DFT-r2SCAN run on Cu2 Se4 Sr1 (I4_1/a), +3.6% (001) biaxial strain finished: ΔE vs. the undeformed cell = 8.828 meV atom⁻¹, avg. in-plane stress (+ = tension) = 1.557 GPa
MACE-MPA-0 (machine-learned potential) run on InAl4As4Sb (I-4m2), +0.8% biaxial strain in the (001) plane finished: ΔE vs. the undeformed cell = 0.740 meV atom⁻¹, avg. in-plane stress (+ = tension) = 0.571 GPa
WC run on In2 S1 Sn1 (I-42d), +4.5% (001) biaxial strain finished: ΔE vs. the undeformed cell = 16.18 meV atom⁻¹, avg. in-plane stress (+ = tension) = 1.746 GPa
DFT-PBEsol run on Sr4Zr3O10 (I4/mmm), -1% uniaxial strain along [110] finished: ΔE vs. the undeformed cell = 0.936 meV atom⁻¹, uniaxial normal stress (compression negative) = -1.900 GPa
PET-OMat-S (machine-learned potential) run on Cr1 Pt12 Zn3 (P4/mmm), (001) plane strained biaxially by -1.5%, remaining dimensions unchanged finished: ΔE vs. the undeformed cell = 8.626 meV atom⁻¹, avg. in-plane stress (+ = tension) = -6.880 GPa
r²SCAN+rVV10 run on MoPt2Se5Te (Cm), +1.5% uniaxial strain along [010], other dimensions held finished: ΔE vs. the undeformed cell = 1.969 meV atom⁻¹, uniaxial normal stress (compression negative) = 1.896 GPa
DFT-r2SCAN run on Ti4AlN3 MAX phase, +1% (10-10) biaxial strain finished: ΔE vs. the undeformed cell = 3.090 meV atom⁻¹, avg. in-plane stress (+ = tension) = 4.383 GPa
SevenNet-l3i5 (machine-learned potential) run on Ni2 P2 Sr1 (I4/mmm), -1.2% (110) biaxial strain finished: ΔE vs. the undeformed cell = 1.183 meV atom⁻¹, avg. in-plane stress (+ = tension) = -0.948 GPa
DFT-PBEsol run on UBi2O6 (P-3m1), +0.5% biaxial strain in the (0001) plane finished: ΔE vs. the undeformed cell = 0.530 meV atom⁻¹, avg. in-plane stress (+ = tension) = 1.221 GPa
PET-OMat-S+D3(BJ) (machine-learned potential) run on In2GaAlSb2As2 (Cm), -1.6% uniaxial strain along [001] finished: ΔE vs. the undeformed cell = 1.640 meV atom⁻¹, uniaxial normal stress (compression negative) = -1.123 GPa
PET-MAD-S 1.6 (machine-learned potential) run on PdAs2O6 (P-31m), +1% biaxial strain in the (10-10) plane finished: ΔE vs. the undeformed cell = 1.570 meV atom⁻¹, avg. in-plane stress (+ = tension) = 2.334 GPa
PET-OMat-S (machine-learned potential) run on Pb4 Sr1 Te5 (R-3m), (0001) plane strained biaxially by +1.6%, remaining dimensions unchanged finished: ΔE vs. the undeformed cell = 4.497 meV atom⁻¹, avg. in-plane stress (+ = tension) = 1.194 GPa